Computed values

Formula & Symmetry & System & Theory & Remark & Ordinary R$_{H}$ (B ∥ a, B → 0, 295 K) [×10⁻¹⁰ m³/C] & Ordinary weak-field Hall coefficient at 295 K with the field along the c axis (negative for electron-like carriers) [×10⁻¹⁰ m³/C] & Ordinary Hall coefficient R$_{0}$ in the weak-field limit at 295 K, averaged over directions (negative for electron-like carriers) [×10⁻¹⁰ m³/C] \\
\hline
NbGa3 & I4/mmm & r2SCAN structure & r2SCAN + spin-orbit coupling + Boltzmann transport with a constant mean free path & the same calculation in r2SCAN missed its lab check & -21.3 & 39.4 & -1.08 \\